First-principles data

crystal; symmetry; system; functional; remark; result
dissociation of adsorbed SiN into adsorbed N and adsorbed Si on the Si-terminated TaSi2(10-12) surface; -; -; harmonic transition-state theory on RPBE//rev-vdW-DF2; the surface itself rearranges; lg(k_rev/s⁻¹) at 300 °C, site-normalised, unit coverages 5.6
Ag; Fm-3m; adsorbed atomic Cl on the (111) surface, unreconstructed, with the B step (close-packed, with a triangular microfacet), on the vicinal (332) surface with terraces 13.2 Å wide, one Cl per 8.6 Å of step; r2SCAN+rVV10 on rescaled PBEsol geometries; not checked against measurements; "step-edge binding energy E_b (most favourable terrace site to most favourable step site, positive for attraction to the step) 0.15 eV; step energy change Δβ per unit length (Cl moved from terrace to step) -18 meV/Å; log₁₀ of the step/terrace Boltzmann population ratio per site at 25 °C (lowest-energy site of each, dilute limit) 2.6; log₁₀ of the step/terrace Boltzmann population ratio per site at 200 °C (lowest-energy site of each, dilute limit) 1.6; log₁₀ of the step/terrace Boltzmann population ratio per site at 400 °C (lowest-energy site of each, dilute limit) 1.1"
amorphous 2:1:3 indium-gallium-zinc oxide; -; In atom (bonded to 5 O at 2.03 to 2.19 Å), defect-free, quenched sample 2; r2SCAN with semicore states; "such values missed their lab check, which had only other elements; a learned potential made the glass"; C_Q(¹¹⁵In) -342 MHz
amorphous Si3N4 with surface densities of 4.3 NH2 and 4.3 NH per nm²; -; "reaction N-H* + Hf(NMe2)4 → N-Hf(NMe2)3* + HNMe2 (Hf(NMe2)4 = tetrakis(dimethylamido)hafnium) at a full inhibitor layer of methanesulfonic acid (bound by MeSO3H + NH2* → CH3SO3* + NH3; 3.4 per nm²), 1.16 nm² cell"; HSE06-D3(BJ)//r2SCAN+rVV10; "not checked against measurements; its edge-sharing tetrahedra may be unusually reactive; one patch of a glass that a learned potential made; the slab has a lower form"; "ΔE_TS (vs. separated reactants) 1.43 eV; energy barrier with respect to the adsorbed state 2.28 eV; inhibitor-induced shift in transition-state energy (inhibited minus uninhibited surface, each at its best site) 2.36 eV; energy change of reaction from isolated reactants to adsorbed products 1.45 eV; overall reaction energy, separated reactants to separated products -0.12 eV"
amorphous Ga-Zn oxide (Ga:Zn = 2:1); -; "O atom (neighbours Ga at 1.80 Å (which has 4 O), Ga at 1.89 Å (3 O), Zn at 1.95 Å (4 O); 2.62 Å from the defect) at an O vacancy (charge +1; the missing O was bonded to 3 Ga; nearest metals Ga at 1.7 Å, Ga at 2.4 Å, Zn at 3.3 Å, Zn at 3.4 Å and Ga at 3.5 Å)"; HSE06 on r2SCAN geometries; "a learned potential made the glass; this form is never the stable one in HSE06"; "spin-up minus spin-down s-electron count in the atomic PAW sphere 0.007 electrons; atomic p spin population (PAW sphere) 0.065 electrons"
Al + Zr system (two neutral atoms in free space); -; lowest electronic state found, relative to the separate atoms; scalar-relativistic ωB97M-V; not checked against measurements; "E_int at R = 0.2 Å 9724.9 eV; E_int at R = 0.25 Å 5996.2 eV; E_int at R = 0.3 Å 3904.8 eV; E_int at R = 0.35 Å 2680.6 eV; E_int at R = 0.4 Å 1925.7 eV; E_int at R = 0.45 Å 1423.1 eV"
TS of the oxidative addition W(CO)5(g) + NH3(g) → WH(NH2)(CO)5(g); -; singlet path; ωB97X-D3(BJ); -; "unsigned imaginary frequency ν_i 1037 cm-1; length of the extra carbon-hydrogen bond connecting the two reaction partners 1.90 angstrom; Mayer bond order of the additional C–H bond between the two reactants 0.13; net charge of the first reactant fragment from Hirshfeld population analysis 0.11 e"
gaseous BCl3; -; -; PBE0-D3(BJ); -; "electric dipole moment 0.00 D; orbital energy of the HOMO, ε_HOMO -9.11 eV; theoretical HOMO/LUMO gap, ΔE(H-L) 7.33 eV; zero-point energy 20.2 kJ/mol; S° at 298 K 290 J/(mol K)"
O vacancy with added 2 F near the interface of orthorhombic Hf0.5Zr0.5O2(100) on amorphous SiO2; -; 0.7 Å into the orthorhombic Hf0.5Zr0.5O2 from interface 1; HSE; "one site in one model; not checked against measurements"; "binding energy (positive if bound) relative to 2 separate atoms of interstitial F 3.5 Å into the orthorhombic Hf0.5Zr0.5O2 (Fermi level at the VBM of orthorhombic Hf0.5Zr0.5O2) -4.29 eV; binding energy (positive if bound) relative to 2 separate atoms of interstitial F 3.5 Å into the orthorhombic Hf0.5Zr0.5O2 (Fermi level at mid-gap of orthorhombic Hf0.5Zr0.5O2) 3.09 eV; binding energy (positive if bound) relative to 2 separate atoms of interstitial F 3.5 Å into the orthorhombic Hf0.5Zr0.5O2 (Fermi level at the CBM of orthorhombic Hf0.5Zr0.5O2) 1.27 eV"
4H-SiC; -; niobium-for-silicon substitution (NbSi), on the quasi-cubic site of Si, net spin 1 μB at charge 0 and 2 μB at charge -1; DD-r2SCAN; such barriers missed their lab check, and real ones can be far lower; "E_b,n (classical, CC diagram, q = 0 before capture) 0.05 eV; Marcus-theory energy barrier to electron capture, initial charge 0 0.03 eV"
gas-phase ion-pair formation e⁻ + IrMeCl2 → IrMeCl⁺ + Cl⁻ + e⁻; -; -; r2SCAN-D4//ωB97X-D3(BJ); not checked against measurements; 0 K thermochemical limit for the reaction 8.76 eV
SiCl3CH3 adsorbed on Si-terminated ZrSi2(021) (axes c < a < b); -; -; optB88-vdW//rev-vdW-DF2; the same calculation in rev-vdW-DF2 missed its lab check; "binding energy to the surface (negative if bound) -0.51 eV; formation energy relative to CH4(g), SiH4(g), HCl(g) and H2(g) -2.97 eV"
hydroxylated m-HfO2(-111) with terminal and bridging OH coverages of 2.3 and 2.3 nm⁻²; -; "surface O atom (bonded to 3 Hf, and to Hf of the adsorbate; 1.0 Å below the adsorbate-free surface's top heavy atom) beside the adsorbed product of the step O-H* + HfI4 → O-HfI3* + HI, coverage 0.76 per nm²"; PBEsol ΔSCF on r2SCAN+rVV10 geometries; "its lab check passed, but had no case like this; the product may have lower forms"; "O 1s core ionization energy (relative to the vacuum level of the surface with no adsorbate, calibrated using one experimental peak) 535.47 eV; ΔBE(O 1s) vs. the substrate peak 0.13 eV"
am-SiO2 with a surface OH concentration of 4.1 per nm²; -; "C atom (in C3H8HfN; bonded to 3 H and C) of the adsorbed product of the step O-H* + (O)2Hf(NEtMe)2* → (O)3Hf(NEtMe)* + HNEtMe (earlier: Hf(NEtMe)4 binds at O-H and loses NEtMe as HNEtMe, then the grafted group loses NEtMe as HNEtMe to another O-H), coverage 0.69 per nm²"; r2SCAN+rVV10; "one small patch, and a learned potential made the glass; the surface is metastable, as it has a lower form; the product may have lower forms"; "internuclear distance of the carbon-hydrogen bond 1.09 angstrom; bond length d(C-C) 1.52 angstrom; height above the topmost non-hydrogen atom of the adsorbate-free surface 3.5 angstrom"
an isolated pair of neutral Cl and Xe atoms; -; lowest electronic state found, classical scattering by the repulsive part of the potential, by centre-of-mass energy; scalar-relativistic CCSD(T); not checked against measurements; "transport cross section at 100 eV 4.91 Å²; transport cross section at 300 eV 2.90 Å²; transport cross section at 1000 eV 1.42 Å²"
Ca and Si co-doped wurtzite GaN (8.33% and 8.33% of cation sites, respectively); -; (0001) film at -2% biaxial strain, one quasi-random Ga40Ca4Si4N48 cell; LDA; not checked against measurements; "unit-cell parameter a 3.113 angstrom; lattice parameter c 5.238 angstrom"
InGaZnO4 in a low-density amorphous state at 5.24 g/cm³; -; O atom (bonded to 1 In and 2 Zn at 1.86 to 2.05 Å), defect-free, quenched sample 3; HSE06 on r2SCAN geometries; "such values missed their lab check; a learned potential made the glass"; nuclear quadrupole coupling constant C_Q of ¹⁷O 4.64 MHz
bcc molybdenum (552)/(112) grain boundary (Σ3, asymmetric tilt about [1-10]); -; -; LAK + Landauer transport; the same calculation in r2SCAN missed its lab check; "RA product 0.918 fΩ m²; R̄ (incident from (552) grain) 51.1 %; R̄ (incident from (112) grain) 51.6 %; conductance per area from the Landauer formula 0.5592 ×10¹⁵ S/m²"
CH2NH* ⟶ CHNH* + H* at the Al-terminated (110) facet of γ-phase TiAl; -; -; RPBE//rev-vdW-DF2; -; "E_a from the adsorbed reactant 0.31 eV; E_a,app (from the gas-phase reactant) -0.40 eV"
a free-standing (001) film of 2 cation layers cut from antipolar orthorhombic (Pbca) Hf0.5Zr0.5O2; -; indexed on a 10.0 × 5.2 × 5.1 Å cell, Hf and Zr in alternate planes, bare; r2SCAN+rVV10; "not checked against measurements; the film left that phase as it relaxed, and what it became depends on the search"; "slab energy in excess of the bulk crystal divided by the total area of both surfaces 1.705 J m⁻²; total energy relative to the bulk m-phase (P21/c) 1418.5 meV per cation; absolute electrostatic potential energy difference between the vacuum regions on either side of the slab 0.64 eV"
Si(100)-(2×1) with coadsorbed NH2 and H (one pair per dimer, all NH2 along one edge of the dimer row); -; "band of the Mo-N stretch of NH bonded to Mo and Si (mixed with the Si-N stretch of NH bonded to Mo and Si; one mode per cell) at the reacting site after the step N-H* + MoO2Cl2 → N-MoO2Cl* + HCl, 1.2 nm² cell"; GGA-PBEsol; the product may have lower forms; band position (harmonic approximation) 847 cm-1
substitutional silver on an tungsten site in a-WSi2; -; mean over sites; r²SCAN; "not checked against measurements; a learned potential made the glass; other atoms move most in some hops; some hops end in hardly any well; some hops differ from the host atom's; sites were chosen for an easy hop of the host's atom"; Q − Q_self for the vacancy hop, with W as the self-diffusing atom (barrier difference less binding) -1.98 eV
gas-phase dissociative electron attachment e⁻ + GeCl3(NHtBu) → GeCl2(NHtBu) + Cl⁻; -; -; B2GP-PLYP-D3(BJ)//ωB97X-D3(BJ); not checked against measurements; 0 K thermochemical limit for the reaction 0.32 eV
bare hexagonal La2O3(0001); -; "C atom (in C2H6N; bonded to 3 H and N, and to La of the surface; C-N 1.47 Å, C-surface La 3.06 Å) of the adsorbed product of the step Hf(NMe2)4 → Hf(NMe2)3* + NMe2*, coverage 0.83 per nm²"; HSE06 ΔSCF on r2SCAN+rVV10 geometries; "its lab check passed, but had no case like this; the product may have lower forms; a little less sure, as it converged slowly"; C 1s core ionization energy (relative to the vacuum level of the surface with no adsorbate, calibrated using one experimental peak) 289.87 eV